DFT results

With PET-OMAD-S (machine-learned potential), we obtain for rhombohedral Pb3Mg2S5 [R-3m, no. 166] a GH of 34.51 GPa, a Young's modulus (Voigt–Reuss–Hill average) of 87.24 GPa, an elastic modulus C11 of 97.18 GPa, an elastic modulus C12 of 38.11 GPa, an elastic modulus C13 of 44.07 GPa and an elastic modulus C33 of 110.1 GPa.
With PET-MAD-S 1.6+D3(BJ) (machine-learned potential), we obtain for rhombohedral Sc4In2YN7 [R3m, no. 160] a GH of 128.5 GPa, a Young's modulus (Voigt–Reuss–Hill average) of 314.4 GPa, an elastic modulus C11 of 380.3 GPa, an elastic modulus C12 of 99.74 GPa, an elastic modulus C13 of 88.49 GPa and an elastic modulus C33 of 389.4 GPa.